Computed values

With r2SCAN + SOC, we obtain for tetragonal GaMnZn₂ in P4/mmm a local orbital moment on Mn for spin quantisation along the c axis of 0.016 Bohr magnetons, a local orbital moment on Ga for spin quantisation along the c axis of -0.003 Bohr magnetons, an orbital contribution to the Mn magnetic moment with spins oriented along the a axis of 0.014 Bohr magnetons and an orbital contribution to the Ga magnetic moment with spins oriented along the a axis of -0.001 Bohr magnetons.